crystal  case  method  remark  result
bare Ru(0001) slab  reaction [C5H14NSi]* + SiH(NMe2)3 → NMe2* + [C5H14NSi]SiH(NMe2)2* (SiH(NMe2)3 = tris(dimethylamino)silane) at a full inhibitor layer of (dimethylamino)trimethylsilane (bound by SiMe3(NMe2) → SiC5H14N* + ½ H2; 1.9 per nm²), supercell area of 1.57 nm²  rev-vdW-DF2//r2SCAN+rVV10  not checked against measurements; from a constrained structure, not a true saddle  E_TS relative to the separated reactants 3.85 eV; activation energy E_a referenced to the adsorbed state 4.36 eV
amorphous SiO2 with 4.1 OH per nm²  reaction O-H* + Hf(NMe2)4 → O-Hf(NMe2)3* + HNMe2 (Hf(NMe2)4 = tetrakis(dimethylamido)hafnium) at a full inhibitor layer of (3-aminopropyl)triethoxysilane (bound by APTES + H* → SiC7H18NO2* + C2H6O; 1.4 per nm²), 1.45 nm² cell  rev-vdW-DF2//r2SCAN+rVV10  not checked against measurements; from a constrained structure, not a true saddle; one patch of a glass that a learned potential made; the slab has a lower form  E_TS relative to the separated reactants -0.03 eV; activation energy E_a referenced to the adsorbed state 0.56 eV
bare TiN(100) slab  reaction Ru(PhEt)(Et-chd) → Ru(PhEt)* + Et-chd* (Ru(PhEt)(Et-chd) = (1-ethyl-1,4-cyclohexadiene)(ethylbenzene)ruthenium), supercell area of 1.16 nm²  optB88-vdW//r2SCAN+rVV10  r2SCAN+rVV10 missed its lab check on barriers; a lower path may exist; crowded by its periodic images; other bonds change too; the saddle may be that of another motion  E_TS relative to the separated reactants -0.02 eV
Cl/Si(100)-(2×1) at one Cl per dimer atom  reaction Cl* + Si2H6 → SiH3* + SiH3Cl, supercell area of 1.18 nm²  ωB97M-V//r2SCAN+rVV10  r2SCAN+rVV10 missed its lab check on barriers; a higher saddle may lie on the way; the saddle covers only part of the step  E_TS relative to the separated reactants 2.10 eV
bare Mo(110) slab  reaction Mo(NMe2)4 → C8H23MoN4* + H* (by C-H scission; Mo(NMe2)4 = tetrakis(dimethylamido)molybdenum), supercell area of 1.12 nm²  optB88-vdW//r2SCAN+rVV10  r2SCAN+rVV10 missed its lab check on barriers; other bonds change too  E_TS relative to the separated reactants -3.42 eV
bare Cu(111) slab  reaction HfCp(NMe2)3 → Hf(C5H5)(NMe2)2* + NMe2* (HfCp(NMe2)3 = (cyclopentadienyl)tris(dimethylamido)hafnium) at a full inhibitor layer of 1,3-dimethylimidazol-2-ylidene (bound by IMe → C5H7N2* + ½ H2; 3.4 per nm²), less one molecule per cell,, supercell area of 1.48 nm²  r2SCAN+rVV10  not checked against measurements; the inhibitors move aside, over an unknown barrier  E_TS relative to the separated reactants 1.93 eV; activation energy E_a referenced to the adsorbed state 2.92 eV; shift of the transition-state energy by the inhibitor, inhibited less uninhibited surface, each at its best site 2.71 eV; reaction energy to the adsorbed products, relative to the separated reactants 1.35 eV
a-Si3N4 slab terminated by NH2 (4.3 nm⁻²) and NH (4.3 nm⁻²)  reaction Mo(CO)6 → MoC6O6(NH2)* (in which the surface's Si-N bond parts, with what it took from the surface in brackets) at a full inhibitor layer of butylamine (bound by BuNH2 → C4H11N*; 1.7 per nm²), supercell area of 1.16 nm²  ωB97M-V//r2SCAN+rVV10  not checked against measurements; its edge-sharing tetrahedra may be unusually reactive; one patch of a glass that a learned potential made; the slab has a lower form  E_TS relative to the separated reactants 0.64 eV; activation energy E_a referenced to the adsorbed state 1.30 eV; shift of the transition-state energy by the inhibitor, inhibited less uninhibited surface, each at its best site -0.52 eV; reaction energy to the adsorbed products, relative to the separated reactants -0.55 eV
bare W(110) slab  reaction Mo(cht)(CO)3 → Mo(cht)(CO)2* + CO* (Mo(cht)(CO)3 = tricarbonyl(cycloheptatriene)molybdenum), supercell area of 1.13 nm²  r2SCAN+rVV10  this method missed its lab check on barriers  E_TS relative to the separated reactants -6.07 eV
fluorosilicate glass (SiOF) with 7% F (modelled as Si36F8O68)  reaction Si-F + HBr → Si-Br + HF of one molecule with one Si-F bond, at one 1.57 Å bond picked as typical, with the attacked Si bonded to 1 F and 3 O, and the leaving F to 1 Si  r2SCAN+rVV10  barely checked against measurements; the glass is a bond-switching model; probably about 0.2 eV too low, to judge by coupled cluster on molecules  energy of the activated complex relative to the free gas and the bare glass 1.63 eV; reaction barrier measured from the molecule's most stable state beside the bond 2.04 eV
amorphous Al2O3 surface bearing 7.2 OH groups per nm²  reaction O-H* + MoO2Cl2 → O-MoO2Cl* + HCl at a full inhibitor layer of trichloro(propyl)silane (bound by Si(nPr)Cl3 + H* → SiC3H7Cl2* + HCl; 2.7 per nm²), supercell area of 1.11 nm²  r2SCAN+rVV10  not checked against measurements; from a constrained structure, not a true saddle; one patch of a glass that a learned potential made; the slab has a lower form  E_TS relative to the separated reactants 0.26 eV; activation energy E_a referenced to the adsorbed state 0.99 eV
wurtzite-structure (B4) CoO(0001) with 5.7 bridging OH per nm², standing in for the native oxide of cobalt  reaction Ru(EtCp)2 → C14H17Ru* + H* (by C-H scission, and then H2O leaves to the gas; Ru(EtCp)2 = bis(ethylcyclopentadienyl)ruthenium) at a full inhibitor layer of acetylacetone (enol) (bound by Hacac + OH* → C5H7O2* + H2O; 2.8 per nm²), supercell area of 1.40 nm²  rev-vdW-DF2//r2SCAN+rVV10  not checked against measurements; from a constrained structure, not a true saddle; other bonds change too; the highest top is that of the by-product's leaving; the true top may be higher; this method nearly closes the oxide's gap  E_TS relative to the separated reactants 2.37 eV; activation energy E_a referenced to the adsorbed state 3.06 eV; energy of an earlier top, at which the bonds change (relative to the separated reactants) 1.70 eV
hydrogenated amorphous silicon carbon nitride (SiCN:H) with 39 at.% H (model composition Si36N22C28H54)  reaction Si-CH3 + NH3 → Si-NH2 + CH4 of one molecule with one Si-CH3 bond, scission of one 1.86 Å bond chosen for its low-lying transition state, with 2 N and 2 C around the attacked silicon and 3 H and 1 Si around the leaving carbon, whose other bonds lie 110°, 111° and 112° from it  PBE0-D3(BJ) on r2SCAN+rVV10 geometries  barely checked against measurements; the glass is a bond-switching model; probably about 0.2 eV too low, to judge by coupled cluster on molecules  energy of the activated complex relative to the free gas and the bare glass 1.72 eV; reaction barrier measured from the molecule's most stable state beside the bond 2.09 eV
Mo native oxide, modeled as a-MoO3 with 4.1 OH/nm²  reaction O-[C3H9Si]* + HfCl4 → O-HfCl3* + [C3H9Si]Cl at a full inhibitor layer of (dimethylamino)trimethylsilane (bound by SiMe3(NMe2) + H* → SiC3H9* + C2H7N; 2.7 per nm²), less one molecule per cell,, supercell area of 1.46 nm²  r2SCAN+rVV10  not checked against measurements; one patch of a glass that a learned potential made  E_TS relative to the separated reactants 0.65 eV; activation energy E_a referenced to the adsorbed state 1.83 eV; reaction energy to the adsorbed products, relative to the separated reactants -0.75 eV; reaction energy from the separated reactants to the separated products -0.05 eV
bare TiSi2(001) in the C54 phase  reaction Hf(NEtMe)4 → Hf(NEtMe)3* + NEtMe* (with further changes of bonds; Hf(NEtMe)4 = tetrakis(ethylmethylamido)hafnium), supercell area of 1.57 nm²  RPBE//r2SCAN+rVV10  r2SCAN+rVV10 missed its lab check on barriers; its electronic state is in doubt; other bonds change too; the saddle may be that of another motion; the slab has a lower form  E_TS relative to the separated reactants 0.58 eV
monoclinic ZrO2(-111), hydroxylated (4.5 bridging OH per nm²)  reaction [C6H6N]* + Hf(NMe2)4 → NMe2* + [C6H6N]Hf(NMe2)3* (Hf(NMe2)4 = tetrakis(dimethylamido)hafnium) at a full inhibitor layer of aniline (bound by aniline + OH* → C6H6N* + H2O; 2.3 per nm²), supercell area of 1.33 nm²  ωB97M-V//r2SCAN+rVV10  not checked against measurements; from a constrained structure, not a true saddle; the top may be a constrained point on the way into the layer  E_TS relative to the separated reactants -0.45 eV
amorphous HfO2 surface bearing 6.7 OH groups per nm²  reaction O-H* + Hf(NMe2)4 → O-Hf(NMe2)3* + HNMe2 (Hf(NMe2)4 = tetrakis(dimethylamido)hafnium) at a full inhibitor layer of bis(dimethylamino)dimethylsilane (bound by SiMe2(NMe2)2 + H* → SiC4H12N* + C2H7N; 1.7 per nm²), supercell area of 1.19 nm²  r2SCAN+rVV10  not checked against measurements; includes a rearrangement of the surface; one patch of a glass that a learned potential made; the top may be a constrained point on the way into the layer  E_TS relative to the separated reactants 0.06 eV; shift of the transition-state energy by the inhibitor, inhibited less uninhibited surface, each at its best site 2.12 eV